Calculated properties

We ran r2SCAN+rVV10 on initially bare α-MoO3(010), after replacing 1.5 O per nm² by 2 F each (1.29 nm² cell) (remark: the slab may be too thin) and found that its back-bond scission count per cell is 0.0.

We ran PBEsol ΔSCF on r2SCAN+rVV10 geometries on an S atom (bonded to 2 Ni and 2 Al of the surface) of reacted COS (split into CO (on Ni) and S (on Al and Ni)) on bare NiAl(110) surface (areal coverage of 1.08 per square nanometer) (remark: not checked against measurements; other products may be lower) and found that its ΔEB(S 2p3/2) relative to C-bonded S in COS gas with the surface's pre-adsorption work function added is -4.26 eV.

When the reaction O-H* + MoCl5 → O-MoCl4* + HCl at a full inhibitor layer of butylphosphonic acid (bound by BuPO3H2 + OH* → PC4H10O3* + H2O; 4.5 per nm²), less one molecule per cell, on hydroxylated monoclinic ZrO2(-111), with 4.5 bridging OH per nm² (1.33 nm² cell) is calculated with rev-vdW-DF2//r2SCAN+rVV10 (remark: not checked against measurements; a surface atom is drawn up, over an unknown barrier; other bonds change too; the reference layer relaxed to a lower form), the E(adsorbed products) − E(separated reactants) is -1.16 eV.

We ran rev-vdW-DF2//r2SCAN+rVV10 on the reaction O-AlMe(OiPr)* + H2O + H2O → O-Al(OH)(OiPr)* + CH4 + H2O (co-reactant's ligand exchange; following O-H* + AlMe2(OiPr) → O-AlMe(OiPr)* + CH4; the grafted Al is bonded to one O and one OH of the surface) on α-cristobalite SiO2(101) surface with a single-silanol density of 4.9 nm⁻² (1.63 nm² surface cell) (remark: r2SCAN+rVV10 missed its lab check on barriers) and found that its Ea from the adsorbed state is 1.11 eV, its ETS relative to separated reactants is -0.39 eV and its Ea,rev (from adsorbed products) is 1.61 eV.